formula & space group & case & theory & ionization energy [eV] \\
\hline
Zr$_{3}$S$_{2}$Se$_{4}$ & - & atomically thin sheet & DFT-r2SCAN & 6.14 \\
(010)-oriented Ga$_{3}$NP$_{2}$ surface & #44 & d$_{slab}$ = 16.4 Å & PBEsol+D3(BJ) & 5.20 \\